Q: What does r²SCAN+U give for the barium vanadium oxide BaV₃O₈ in P2₁/m?
A: The highest mode slope is 2.3 cm-1/GPa, the highest mode Gruneisen parameter is 0.15 and the bulk modulus is 68 GPa.

Task: estimate the r²SCAN+rVV10 result for CdHg₂S₂Se in Cmc2₁.
Answer: highest mode slope 7.4 cm-1/GPa, highest mode Gruneisen parameter 1.53, least Gruneisen parameter of modes from 50 cm-1 1.1 and bulk modulus 59 GPa

Q: What does DFT (r2SCAN) give for Co21Sn2B6 in Fm-3m?
A: The highest mode slope is 5.5 cm-1/GPa, the highest mode Gruneisen parameter is 2.05 and the bulk modulus is 210 GPa.

Q: What does r²SCAN+U give for Na3Co(CO3)2Cl in Fd-3?
A: The highest mode slope is 7.1 cm-1/GPa, the highest mode Gruneisen parameter is 0.25, the least Gruneisen parameter of modes from 50 cm-1 is -1.3 and the bulk modulus is 55 GPa.